DFT results

AuMgLaP2 (P3m1) / r2SCAN (remark: signs depend on the cell's orientation) / piezo constant e15 -0.49 C m⁻² / piezo constant e22 0.19 C m⁻² / piezo constant e31 0.11 C m⁻² / piezo constant e33 1.10 C m⁻²
SrSiP2 (I-42d) / r2SCAN / powder SHG coefficient 22.6 pm/V / maximum SHG coefficient d for parallel pump and harmonic polarizations 30.9 pm/V / Miller coefficient 0.054 pm/V